At the HSE06 on r2SCAN geometries level, an O atom (bonded to 3 In; 3.26 Å from the defect) at an O vacancy holding one H (charge +1; as H on metal; the missing O was bonded to 4 In; nearest metals In at 2.1 Å, In at 2.1 Å, In at 2.5 Å, In at 2.9 Å and Zn at 3.7 Å) in a-InGaZnO (In:Ga:Zn = 10:1:1) (remark: such values missed their lab check; a learned potential made the glass) shows a C_Q(¹⁷O) of 4.92 MHz.
At the G0W0@ωB97X-D3(BJ)//ωB97X-D3(BJ) level, gaseous TeMe(NiPr2) (name: (diisopropylamido)(methyl)tellurium) (remark: not checked against measurements) shows a binding energy of the occupied level numbered 8 from the HOMO, degenerate sets counted once of 12.7 eV, a binding energy of the occupied level numbered 9 from the HOMO, degenerate sets counted once of 13.2 eV, a binding energy of the occupied level numbered 10 from the HOMO, degenerate sets counted once of 13.6 eV, a binding energy of the occupied level numbered 11 from the HOMO, degenerate sets counted once of 14.3 eV, a binding energy of the occupied level numbered 12 from the HOMO, degenerate sets counted once of 14.8 eV and a binding energy of the occupied level numbered 13 from the HOMO, degenerate sets counted once of 15.7 eV.
At the rev-vdW-DF2 level, the band of the rock of CH3 bonded to Al and Ru (the higher in wavenumber of 2 such; one mode per cell) at the reacting site after the step AlMe3 → AlMe2* + Me* on clean Ru(0001) surface (1.0 nm² cell) (remark: not checked against measurements; the product may have lower forms) shows a per-cell infrared absorption intensity for light polarized normal to the surface of 0.0 km/mol.
At the HSE06 on r2SCAN geometries level, an O atom (bonded to 1 In and 2 Ga; 3.95 Å from the defect) at an O vacancy with two H 2.2 and 4.7 Å away (charge +2; as one H on metal and a hydroxyl; the missing O was bonded to 2 In, 1 Ga and 1 Zn; the metals nearest to the vacant site are Zn at 2.0 Å, Ga at 2.1 Å, In at 2.5 Å, In at 2.9 Å and Ga at 3.2 Å) in a-InGaZnO (In:Ga:Zn = 1:2:1) (remark: such values missed their lab check; a learned potential made the glass) shows a C_Q(¹⁷O) of 5.02 MHz.
At the r2SCAN level, F-doped MgZnO₂ (Pmc2₁) with 1.56% of the O sites replaced by F (6.6×10²⁰ cm⁻³) (ordered alloy, periodic array of neutral dopants, site beside 2 Mg and 2 Zn, at the undoped r2SCAN lattice, site symmetry m, no spin-orbit coupling) (remark: not checked against measurements; another form is close in energy, and other methods may prefer it) shows a number of conduction electrons per impurity atom of 1.
According to RPBE//rev-vdW-DF2, bond scission in SiH₂I₂* yielding SiH₂I* + I* on Si-terminated Mo₃Si(110) after adsorption of an additional 8.9 Si atoms nm⁻² (1.35 nm² cell) (remark: not checked against measurements) has a ΔrE for separately adsorbed species of -0.84 eV.
According to r2SCAN-D4//ωB97X-D3(BJ), the gas-phase dissociation CoCp(py) → CoCp + pyridine (py: pyridine) (remark: not checked against measurements) has a bond dissociation energy (BDE) at 0 K of 1.82 eV.
According to r2SCAN+rVV10, the band of the rock of CH2 bonded to C and S (mixed with the rock of CH3 bonded to C; one mode per cell) at the reacting site after the step EtSH → SEt* + H* (EtSH dissociates at a bond to H) on bare W(110) (1.1 nm² cell) (remark: such values missed their lab check in r2SCAN+rVV10; the product may have lower forms) has a harm. freq. of 763 cm-1 and a harmonic wavenumber with deuterium substituted for hydrogen of 566 cm-1.